First-principles data

When GaGe2Mg6 [#71] (wavelength: 1240, thickness: 10) is calculated with r2SCAN+rVV10, the polarization-dependent reflectance difference (1240 nm) is 33 points.